| formula | symmetry | system | theory | remark | result |
|---|---|---|---|---|---|
| Nb6AlPb | Pm-3 | - | PBEsol+DMFT | - | largest paramagnetic-state d-shell local moment at long times 0.171 μB; instantaneous d-shell moment (maximum over sites) 1.746 μB; quasiparticle mass renormalization 1.145 |
| RuCoPbO6 (ruthenium cobalt lead oxide) | #149 | - | PBEsol+DMFT | - | largest paramagnetic-state d-shell local moment at long times 1.195 μB; instantaneous d-shell moment (maximum over sites) 1.998 μB |
| intermetallic CaPdCuGa2 | #119 | - | PBEsol+DMFT | - | largest paramagnetic-state d-shell local moment at long times 0.013 μB; instantaneous d-shell moment (maximum over sites) 0.672 μB; quasiparticle mass renormalization 1.004 |
| intermetallic TiCo | #221 | uniaxial [111] strain of -3.6% | PBEsol+DMFT | - | largest paramagnetic-state d-shell local moment at long times 0.389 μB; instantaneous d-shell moment (maximum over sites) 1.625 μB; quasiparticle mass renormalization 1.542 |
| intermetallic MoCoPt2 | #123 | - | PBEsol+DMFT | - | largest paramagnetic-state d-shell local moment at long times 0.506 μB; instantaneous d-shell moment (maximum over sites) 1.849 μB; quasiparticle mass renormalization 1.452 |
| FeCo2B (iron cobalt boride) | #62 | - | PBEsol+DMFT | - | largest paramagnetic-state d-shell local moment at long times 1.882 μB; instantaneous d-shell moment (maximum over sites) 2.388 μB |
| SrFeAl2 | Cmcm | - | PBEsol+DMFT | not the ground state | largest paramagnetic-state d-shell local moment at long times 1.410 μB; instantaneous d-shell moment (maximum over sites) 2.064 μB; quasiparticle mass renormalization 2.515 |
| Cr2NiB2 (chromium nickel boride) | #71 | - | PBEsol+DMFT | - | largest paramagnetic-state d-shell local moment at long times 0.175 μB; instantaneous d-shell moment (maximum over sites) 1.933 μB; quasiparticle mass renormalization 1.279 |
| WNiP | P-62m | -1.2% uniaxial strain along [0001] | PBEsol+DMFT | - | largest paramagnetic-state d-shell local moment at long times 0.037 μB; instantaneous d-shell moment (maximum over sites) 0.989 μB; quasiparticle mass renormalization 1.081 |
| intermetallic Co5PdPt2 | #160 | - | PBEsol+DMFT | - | largest paramagnetic-state d-shell local moment at long times 1.378 μB; instantaneous d-shell moment (maximum over sites) 1.827 μB; quasiparticle mass renormalization 2.817 |
| MoIr3Co2 | P-6m2 | - | PBEsol+DMFT | - | largest paramagnetic-state d-shell local moment at long times 0.877 μB; instantaneous d-shell moment (maximum over sites) 1.747 μB; quasiparticle mass renormalization 2.044 |
| LaRhIn4Si2 (lanthanum rhodium indium silicide) | #123 | - | PBEsol+DMFT | - | largest paramagnetic-state d-shell local moment at long times 0.000 μB; instantaneous d-shell moment (maximum over sites) 1.103 μB; quasiparticle mass renormalization 1.007 |
| intermetallic CrPd2Ni | #119 | - | PBEsol+DMFT | - | largest paramagnetic-state d-shell local moment at long times 3.973 μB; instantaneous d-shell moment (maximum over sites) 4.122 μB |
| MnRuSi2 (manganese ruthenium silicide) | #4 | - | PBEsol+DMFT | - | largest paramagnetic-state d-shell local moment at long times 0.749 μB; instantaneous d-shell moment (maximum over sites) 1.988 μB; quasiparticle mass renormalization 1.695 |
| NaAgMnTe2 (sodium silver manganese telluride) | #8 | - | PBEsol+DMFT | - | largest paramagnetic-state d-shell local moment at long times 4.812 μB; instantaneous d-shell moment (maximum over sites) 4.832 μB |
| S7 Se1 V2 Zr2 | #8 | - | PBEsol+DMFT | - | largest paramagnetic-state d-shell local moment at long times 0.969 μB; instantaneous d-shell moment (maximum over sites) 1.930 μB; quasiparticle mass renormalization 1.909 |